PtNa2S2 in #36 / Boltzmann equation in r2SCAN+rVV10 / relative coherence contribution to the lattice thermal conductivity at 300 K (BTE, r2SCAN) 5.00 % / lattice thermal conductivity anisotropy ratio κ_max/κ_min at 300 K (BTE, r2SCAN) 5.92 / lowest directional κ_L at 300 K (r2SCAN, phonon BTE) 1.21 W m⁻¹ K⁻¹ / average phonon linewidth-to-frequency ratio at 300 K from the Boltzmann transport equation with r2SCAN 3.00 % / isotropically averaged lattice contribution to the thermal conductivity at 300 K (vdW-corrected r2SCAN) 3.24 W m⁻¹ K⁻¹
Ti2ReHg in Fm-3m, (111) surface / r2SCAN+rVV10 / surface formation energy 2.23 J/m^2